hydrogenated amorphous silicon carbide (a-SiC:H, 42 at.% H, Si40C44H60 cell), reaction Si-CH3 + CH3OH → Si-OCH3 + CH4 of one molecule with one Si-CH3 bond, at one 1.87 Å bond picked for a low transition state, with the attacked Si bonded to 1 H and 3 C, and the leaving C to 3 H and 1 Si at angles of 107°, 112° and 114° to the bond, at the transition state by r2SCAN+rVV10 (remark: the glass is a bond-switching model) -> Bader charge on the attacked Si atom 2.73 e, partial charge (Bader) on the leaving C -0.59 e, Bader effective charge of the O atom originating from the molecule -1.30 e, q_Bader(transferred H) 0.51 e
amorphous SiO2 (low density), reaction Si-O + HCl → Si-Cl + H-O of one molecule with one Si-O bond, at one 1.62 Å bond picked as typical, with the attacked Si bonded to 4 O, and the leaving O to 2 Si at an angle of 123° to the bond, at the transition state by r2SCAN+rVV10 (remark: the glass is a bond-switching model) -> Bader charge on the attacked Si atom 3.19 e, partial charge (Bader) on the leaving O -1.49 e, Bader effective charge of the Cl atom originating from the molecule -0.74 e, q_Bader(transferred H) 0.67 e
amorphous SiOₓ with x = 1.75 (modelled as Si40O70), reaction Si-Si + HBr → Si-Br + H-Si of one molecule with one Si-Si bond, at one 2.32 Å bond picked as typical, with the attacked Si bonded to 3 O and 1 Si, and the leaving Si to 2 O and 2 Si at angles of 106°, 106° and 117° to the bond, at the transition state by r2SCAN+rVV10 (remark: the glass is a bond-switching model; other bonds change too) -> Bader charge on the attacked Si atom 3.03 e, partial charge (Bader) on the leaving Si 1.90 e, Bader effective charge of the Br atom originating from the molecule -0.47 e, q_Bader(transferred H) -0.68 e
a-Si:H supercell of composition H12Si108 (hydrogen atomic fraction 10%), reaction Si-H + H2S → Si-SH + H2 of one molecule with one Si-H bond, at one 1.49 Å bond picked for a low transition state, with the attacked Si bonded to 1 H and 3 Si, and the leaving H to 1 Si, at the transition state by r2SCAN+rVV10 (remark: a learned potential made the glass; other bonds change too) -> Bader charge on the attacked Si atom 0.08 e, partial charge (Bader) on the leaving H -0.10 e, Bader effective charge of the S atom originating from the molecule -0.54 e, q_Bader(transferred H) 0.06 e